Calculated properties

compound & space group & system & method & result & measured \\
\hline
Pb$_{2}$MoO$_{5}$ & No. 12 & - & DFT-r2SCAN & density ρ 6.99 g/cm³; E$_{hull}$ (compound itself excluded from the hull) -4 meV atom⁻¹; E$_{coh}$ 4.96 eV/atom & density 7.1 g/cm³ (single crystal) \\
VAlB & No. 63 & - & DFT-r2SCAN & density ρ 4.53 g/cm³; E$_{hull}$ (compound itself excluded from the hull) 45 meV atom⁻¹; E$_{coh}$ 5.40 eV/atom; Fermi-level density of states 0.52 per eV per atom & - \\
CuSeO4 & Pnma & - & DFT-r2SCAN & density ρ 4.61 g/cm³; E$_{hull}$ (compound itself excluded from the hull) -26 meV atom⁻¹; E$_{coh}$ 3.63 eV/atom & - \\
calcium ferrite-type MgAl$_{2}$O$_{4}$ & No. 62 & - & DFT-r2SCAN & density ρ 3.95 g/cm³; E$_{hull}$ (compound itself excluded from the hull) 90 meV atom⁻¹; E$_{coh}$ 6.06 eV/atom & MgAl2O4 (Fd-3m): density 3.57 g/cm³, cohesive energy 6.101 eV per atom \\
B2 IrAl & Pm-3m & - & DFT-r2SCAN & density ρ 13.58 g/cm³; E$_{hull}$ (compound itself excluded from the hull) -130 meV atom⁻¹; E$_{coh}$ 6.39 eV/atom; Fermi-level density of states 0.18 per eV per atom & density 13.709 g/cm³ (X-ray) \\
wolframite-type MnMoO4 & P2/c & - & DFT-r2SCAN & density ρ 5.32 g/cm³; E$_{hull}$ (compound itself excluded from the hull) -58 meV atom⁻¹; E$_{coh}$ 5.53 eV/atom & MnMoO4 (α, C2/m): density 4.02 g/cm³ \\
ZrNbGa & No. 139 & - & DFT-r2SCAN & density ρ 7.44 g/cm³; E$_{hull}$ (compound itself excluded from the hull) -2 meV atom⁻¹; E$_{coh}$ 5.49 eV/atom; Fermi-level density of states 0.86 per eV per atom & - \\
Mn$_{2}$CuAl$_{3}$ & No. 65 & spin polarisation off & DFT-r2SCAN & density ρ 5.73 g/cm³; E$_{coh}$ 3.58 eV/atom; Fermi-level density of states 1.135 per eV per atom & - \\
ordered Hf$_{0.5}$Ti$_{0.5}$Si$_{2}$ & No. 38 & - & DFT-r2SCAN & density ρ 6.17 g/cm³; E$_{hull}$ (compound itself excluded from the hull) 11 meV atom⁻¹; E$_{coh}$ 5.50 eV/atom; Fermi-level density of states 0.19 per eV per atom & - \\
Sr$_{6}$MgZr(BO$_{3}$)$_{6}$ & No. 148 & - & DFT-r2SCAN & density ρ 4.22 g/cm³; E$_{hull}$ (compound itself excluded from the hull) 18 meV atom⁻¹; E$_{coh}$ 6.41 eV/atom & - \\
Ca$_{2}$NdNbO$_{6}$ & No. 7 & - & DFT-r2SCAN & density ρ 5.12 g/cm³; E$_{hull}$ (compound itself excluded from the hull) -4 meV atom⁻¹ & - \\
osbornite (TiN) & - & - & DFT-r2SCAN & density ρ 5.39 g/cm³; E$_{hull}$ (compound itself excluded from the hull) -66 meV atom⁻¹; Fermi-level density of states 0.41 per eV per atom & density 5.43 g/cm³ (theoretical (fully dense) value) \\